1. Y8PtSb3Te4 (R-3m): r²SCAN+rVV10 elastic constant C11 111 GPa, elastic constant C12 34.1 GPa, elastic constant C13 45.4 GPa, elastic constant C33 96.6 GPa, elastic constant C44 50.2 GPa, elastic constant C14 -17.4 GPa
2. BaSrO2 (P4/mmm): r2SCAN elastic constant C11 142 GPa, elastic constant C12 57.6 GPa, elastic constant C13 48.7 GPa, elastic constant C33 152 GPa, elastic constant C44 42.5 GPa, elastic constant C66 50.5 GPa
3. hexagonal strontium gallium oxide (SrGa12O19) (No. 186): r2SCAN elastic constant C11 349 GPa, elastic constant C12 178 GPa, elastic constant C13 106 GPa, elastic constant C33 260 GPa, elastic constant C44 72.7 GPa
4. CaScO(BO3) (Pnma): r2SCAN elastic constant C44 36.5 GPa, elastic constant C55 92.8 GPa, elastic constant C66 35.1 GPa